{"formula": "SrIr2Zn", "sg": "R-3m", "case": "neutral Ir vacancy, 32-atom cell, from the pure elements", "xc": "optPBE-vdW", "remark": "doubtful: it includes the strain energy of another functional's geometry", "formation energy E_f [eV]": 0.43}
{"formula": "tetragonal Mo3Nb2Ta(101) surface", "sg": "P4/mmm, No. 123", "case": "film thickness 6.1 Å", "xc": "DFT (r2SCAN)", "WF [eV]": 3.73}
{"formula": "Li2O (dilithium oxide)", "case": "(311) surface slab, ~14 Å thick, outermost Li replaced by Na", "xc": "DFT (PBEsol)", "E_vac − E_VBM [eV]": 2.87}
{"formula": "tetragonal Al4ZnAg3Ba2", "sg": "P-4m2, No. 115", "case": "neutral barium self-interstitial, 30-site supercell, all Δμ = 0 relative to the elemental phases", "xc": "hybrid DFT (HSE06)", "remark": "doubtful: it includes the strain energy of another functional's geometry", "formation energy E_f [eV]": 2.18}
{"formula": "tetragonal Rh2CaGe2(100) surface", "sg": "P4/nmm, No. 129", "case": "film thickness 6.3 Å", "xc": "SOGGA", "WF [eV]": 3.92}
{"formula": "tetragonal ZnNi2Co(100) surface", "sg": "I4/mmm, No. 139", "case": "film thickness 7.1 Å", "xc": "DFT (PBEsol)", "density of states N(E) averaged over approximately EF ± 0.2 eV [states/eV per atom]": 1.205, "largest local magnetic moment (spin contribution) [μB]": 1.893}
{"formula": "monoclinic Nb2TaSc3C6(010) surface", "sg": "C2/m, No. 12", "case": "film thickness 9.5 Å", "xc": "DFT (PBEsol)", "calculated bandgap energy [eV]": 0.00}
{"formula": "tetragonal RuMo2Ti2(110) surface", "sg": "I4/mmm, No. 139", "case": "film thickness 4.4 Å", "xc": "rev-vdW-DF2", "density of states N(E) averaged over approximately EF ± 0.2 eV [states/eV per atom]": 1.188}
{"formula": "cubic BaPo (barium polonide)", "sg": "Fm-3m, No. 225", "xc": "DFT (r2SCAN)", "polycrystalline longitudinal sound velocity [km s⁻¹]": 2.826, "transverse wave speed cT in a polycrystalline solid [km s⁻¹]": 1.621, "Debye temperature derived from elastic moduli [K]": 149.0}
{"formula": "tetragonal Co6TaZrSc4", "sg": "I4/mmm, No. 139", "xc": "PBEsol+DMFT", "long-time d-shell moment in the paramagnet (maximum over sites) [μB]": 0.411, "largest instantaneous d-electron local moment [μB]": 1.473, "mass enhancement factor": 1.662}
{"formula": "monoclinic AuKBr3(100) surface", "sg": "C2/m, No. 12", "case": "film thickness 16.2 Å", "xc": "hybrid DFT (HSE06)", "electron affinity [eV]": 5.05}
{"formula": "orthorhombic AgCu3Ni6Ca2", "sg": "Imm2, No. 44", "xc": "PET-OMat-S (machine-learned potential)", "transverse wave speed cT in a polycrystalline solid [km s⁻¹]": 2.813, "Debye temperature derived from elastic moduli [K]": 381.6}
{"formula": "tetragonal CuPd2Hf", "sg": "I4/mmm, No. 139", "xc": "DFT (PBEsol)", "density of states N(E) averaged over approximately EF ± 0.2 eV [states/eV per atom]": 0.365, "average Fermi velocity [10⁵ m/s]": 5.475, "shear modulus (VRH average) [GPa]": 72.81, "Young's modulus E in the Hill approximation [GPa]": 193.4, "elastic constant C11 [GPa]": 239.0, "elastic constant C12 [GPa]": 167.6}
{"formula": "orthorhombic ZrSc4N5(010) surface", "sg": "Immm, No. 71", "case": "film thickness 8.9 Å", "xc": "DFT (r2SCAN)", "mean nearest-neighbour distance [Å]": 2.191, "slab thickness between the outermost nuclei [Å]": 6.752, "minimum atomic pair distance r_min [Å]": 2.107}
{"formula": "tetragonal TiTe (titanium(II) telluride)", "sg": "P4/nmm, No. 129", "case": "nanosheet, number of layers: 3", "xc": "HSE06+D3(BJ)", "calculated bandgap energy [eV]": 0.00}
{"formula": "Pt2CuAl", "sg": "I4/mmm", "case": "(100) surface, 8.0 Å film", "xc": "DFT (r2SCAN)", "calculated bandgap energy [eV]": 0.00}